First-principles data

B3LYP-D4/C-PCM run on aqueous cleavage of the Ge-S bond of Ge(OH)3-SGeH3 (a cluster model of sulfur-passivated germanium) by HF, 3 added explicit waters, c(etchant) = 1 mol/L, along the associative path (remark: this method missed its lab check) finished: free energy difference at 25 °C between the two points that fix the ωB97M-V barrier (upper minus lower) = 71.6 kJ/mol
B3LYP-D4/C-PCM run on the aqueous cleavage of the In-P bond of In(OH)2(H2O)-PH2 (a cluster model of InP) by water, 4 further explicit waters, in pure water, hydrolysis (remark: this method missed its lab check; the metal has fewer neighbors than in many solids, so may react far more easily than its film; the metal may hold too few waters; ωB97M-V's barriers on metals are below measured ones) finished: free energy difference at 25 °C between the two points that fix the ωB97M-V barrier (upper minus lower) = 83.5 kJ/mol
B3LYP-D4/C-PCM run on acid hydrolysis of the Si–O bond in the SiO₂ cluster model Si(OH)₂F-OSi(OH)₃ by aqueous H₃O⁺, 6 added explicit waters, c(etchant) = 1 mol/L, along the associative path (remark: this method missed its lab check; probably too high, as the hydronium must stay beside the bond) finished: free energy difference at 25 °C between the two points that fix the ωB97M-V barrier (upper minus lower) = 48.4 kJ/mol
B3LYP-D4/C-PCM run on the aqueous cleavage of the Zr-O bond of Zr(OH)3-OZr(OH)3 (a cluster model of ZrO2) by NH2OH (by its O), 3 further explicit waters, etchant at 1 mol/L, a path on which the metal first binds the new group (remark: this method missed its lab check; the metal has fewer neighbors than in many solids, so may react far more easily than its film; the metal may hold too few waters; ωB97M-V's barriers on metals are below measured ones; forms with a further bridge, which can be much lower, were left out) finished: free energy difference at 25 °C between the two points that fix the ωB97M-V barrier (upper minus lower) = 48.0 kJ/mol